{"compound": "AuCuTeSe3", "space_group": "P21/m", "system": "Po substituting for Te, 1 in 8", "method": "r2SCAN meta-GGA", "lattice constant a [Å]": 4.752, "lattice constant b [Å]": 7.525, "lattice constant c [Å]": 8.303, "mean distance from the doped site to its 3 nearest neighbours [Å]": 2.743, "change in volume per atom [%]": 0.331}
{"compound": "BaCo2S3", "space_group": "Cmcm", "system": "As substituting for S (4-fold site), 1 in 12", "method": "DFT (PBEsol)", "density of states within about 0.4 eV of the Fermi level [states/eV per atom]": 0.747, "spin polarisation near the Fermi level [%]": 4.83, "net spin moment of the cell [μB]": 6.919, "largest spin moment on one atom [μB]": 0.753}